silanol-terminated SiO2(101) in the α-cristobalite structure, αOH = 4.9 OH/nm² (single silanols only), reaction O-H* + Ni(dmamp)2 → O-Ni(dmamp)* + Hdmamp (first ligand exchange; dmamp = 1-dimethylamino-2-methyl-2-propoxo), 1.63 nm² cell; transition-state theory on rev-vdW-DF2//r2SCAN+rVV10 (remark: r2SCAN+rVV10 missed its lab check on barriers; a higher saddle may lie on the way; a lower path may exist; a spin crossing wasn't calculated; the products lie above the transition state); log10 of the rate constant of crossing the barrier in s⁻¹ (from the adsorbed state, 100 °C): -1.2; log10 of the rate constant of crossing the barrier in s⁻¹ (from the adsorbed state, 200 °C): 1.8; log10 of the rate constant of crossing the barrier in s⁻¹ (from the adsorbed state, 300 °C): 3.7; log10 of the rate constant of crossing the barrier in s⁻¹ (from the adsorbed state, 400 °C): 5.1